Calculated properties

1. PdCuAgAu intermetallic (P4mm, No. 99): r²SCAN number of 5d electrons per gold atom in filled states 9.8, centroid of the occupied Au 5d PDOS (E$_{F}$ = 0) -4.54 eV
2. C$_{6}$H$_{14}$N$_{8}$O$_{2}$ (C2/c, No. 15): r2SCAN+rVV10 effective electron mass in the a direction 3.5 m_e, m$_{e}$* (⊥ ab) 35 m_e, electron effective mass along [010] 40 m_e